MoS2/WS2/MoS2 trilayer with AbA BcB CaC stacking (bottom to top), site letters run upward, cations lowercase and anions uppercase, layers constrained to equal in-plane lattice constants / rev-vdW-DF2 (remark: not checked against measurements) / spacing between the facing atomic planes of layers 1 and 2 (from the bottom) 3.039 Å / spacing between the facing atomic planes of layers 2 and 3 (from the bottom) 3.033 Å